Simulation summary

We ran r2SCAN on a two-dimensional (2D) nanosheet of ordered PbSe0.625S0.375 (remark: doubtful: the cell and its end members may not have kept one structure) and found that its enthalpy of mixing from the two-dimensional end members PbSe and PbS of the same structure type is 7.530 meV/atom.